DFT results

* YTeCl (P6$_3$mc): PBE+D3(BJ) average volume per atom 30 Å³/atom
* Hf$_3$NbFe$_8$ (P3m1), ISPIN = 1: DFT-r2SCAN average volume per atom 13 Å³/atom